Simulation summary

- barium lithium orthosilicate (Li₂BaSiO₄) in P6₃cm: r²SCAN mean phonon frequency ⟨ω⟩ for Li atoms 441 cm-1, mean phonon frequency ⟨ω⟩ for Ba atoms 95 cm-1, mean phonon frequency ⟨ω⟩ for Si atoms 582 cm-1, mean phonon frequency ⟨ω⟩ for O atoms 447 cm-1
- CrCoSe₂ in Pmm2: r2SCAN+rVV10 DOS-weighted average phonon frequency ωav 176 cm-1, θD (from mean phonon frequency) 338 K, widest gap in the phonon density of states 42 cm-1, ZPVE 32.7 meV/atom, constant-volume specific heat (Cv, 298 K) 0.346 kJ/(kg K)
- AlTi₈C₄ in I4/m: r²SCAN mean phonon frequency ⟨ω⟩ for Ti atoms 264 cm-1, mean phonon frequency ⟨ω⟩ for Al atoms 212 cm-1, mean phonon frequency ⟨ω⟩ for C atoms 588 cm-1
- cadmium monoxide (CdO) in P6₃mc: r²SCAN mean phonon frequency ⟨ω⟩ for Cd atoms 119 cm-1, mean phonon frequency ⟨ω⟩ for O atoms 390 cm-1
- Gd2Si2O7 in C2/m: r²SCAN mean phonon frequency ⟨ω⟩ for Gd atoms 138 cm-1, mean phonon frequency ⟨ω⟩ for Si atoms 586 cm-1, mean phonon frequency ⟨ω⟩ for O atoms 477 cm-1
- BaC₂O₄·2H₂O in P2₁/c: r2SCAN+rVV10 mean phonon frequency ⟨ω⟩ for Ba atoms 100 cm-1, mean phonon frequency ⟨ω⟩ for H atoms 1696 cm-1, mean phonon frequency ⟨ω⟩ for C atoms 961 cm-1, mean phonon frequency ⟨ω⟩ for O atoms 451 cm-1
- Zn₂SrBaO₂Se₂ in P3m1: r²SCAN mean phonon frequency ⟨ω⟩ for Ba atoms 101 cm-1, mean phonon frequency ⟨ω⟩ for Sr atoms 127 cm-1, mean phonon frequency ⟨ω⟩ for Zn atoms 150 cm-1, mean phonon frequency ⟨ω⟩ for O atoms 371 cm-1, mean phonon frequency ⟨ω⟩ for Se atoms 136 cm-1
- Ga₃LaSrO₇ in Cmm2: r²SCAN mean phonon frequency ⟨ω⟩ for Sr atoms 127 cm-1, mean phonon frequency ⟨ω⟩ for La atoms 125 cm-1, mean phonon frequency ⟨ω⟩ for Ga atoms 256 cm-1, mean phonon frequency ⟨ω⟩ for O atoms 431 cm-1